Calculated properties

bare W(100), one impact of a neutral 15 eV He atom, incident along the normal, on a line that passes 1.46 Å from W at the top and 1.59 Å from W at the top, slab at 0 K, depths below the host's highest atom, negative above it
functional: r²SCAN molecular dynamics
remark: one trajectory, not a mean
kinetic energy of the slab (at 17.8 fs): 0.45 eV
kinetic energy of the slab (at 18.4 fs): 0.60 eV
kinetic energy of the slab (at 37 fs): 2.96 eV
kinetic energy of the slab (at 56.4 fs): 4.05 eV
kinetic energy of the slab (at 70.9 fs): 3.60 eV
kinetic energy of the slab (at 84.9 fs): 2.87 eV

removal of one neutral chlorine atom from Te(CF3)Cl⁺ in vacuum to leave Te(CF3)⁺
functional: ωB97M-V//ωB97X-D3(BJ)
remark: not checked against measurements
dissociation energy at 0 K: 2.73 eV

cubic GaPdLi2 (No. 216)
functional: TASK
remark: not checked against measurements
product ρλ of resistivity and mean free path (constant mean free path): 8.31 ×10⁻¹⁶ Ω m²

InGaZnO4 in a low-density amorphous state at 5.53 g/cm³, H atom (of a hydroxyl; nearest O at 0.982 and 1.74 Å; its O has Ga at 2.09 Å (which has 5 O), In at 2.32 Å (5 O), In at 2.49 Å (6 O)) at interstitial H (charge -1; as a hydroxyl; nearest metals Ga at 2.6 Å, Ga at 2.7 Å, Zn at 2.8 Å, In at 2.9 Å and In at 3.0 Å)
functional: LAK on r²SCAN geometries
remark: such values missed their lab check, which had only other elements; a learned potential made the glass; metals trap two of the electrons, and in HSE06 such forms are almost never as stable as charge +1; includes a lasting rearrangement of the glass
quadrupole coupling C_Q of ²H: 0.237 MHz
field-gradient asymmetry η: 0.02

α-cristobalite SiO2(101) with 4.9 single Si-OH groups per nm², reaction Sn-O-H* + Hf(NMe2)4 → Sn-O-Hf(NMe2)3* + HNMe2 (next cycle's ligand exchange; following O-H* + SnCl4 → O-SnCl3* + HCl and then O-SnCl3* + H2O → O-SnCl2(OH)* + HCl and then O-SnCl2(OH)* + H2O → O-SnCl(OH)2* + HCl and then O-SnCl(OH)2* + H2O → O-Sn(OH)3* + HCl; the grafted Sn is bonded to one O and one OH of the surface), periodic surface cell, 1.63 nm²
functional: rev-vdW-DF2//r²SCAN+rVV10
remark: not checked against measurements
adsorption energy before reaction (negative if bound): -2.23 eV

Ca-alloyed SrTiO3 perovskite with 4 Ca on the Sr sublattice per 8 formula units, one quasi-random cell, (001) film clamped to the lattice of SrRuO3, space group Pm
functional: DFT-PBEsol
remark: not checked against measurements; for one orientation of the dopants
mean in-plane stress (positive if tensile): 1.4 GPa
imposed biaxial strain (positive if tensile): 0.96 %

gas-phase reaction BH2(iBu) → BH2 + iBu
functional: ωB97M-V//PBE0-D3(BJ)
remark: not checked against measurements
bond dissociation enthalpy at 298 K: 439.5 kJ/mol
Gibbs energy of reaction at 298 K and 1 bar: 390 kJ/mol
Gibbs energy of reaction at 500 K and 1 bar: 356 kJ/mol
Gibbs energy of reaction at 700 K and 1 bar: 322 kJ/mol

cubic Al2IrLi (No. 225)
functional: DFT-PBEsol
remark: not checked against measurements
product ρλ of resistivity and mean free path (constant mean free path): 8.42 ×10⁻¹⁶ Ω m²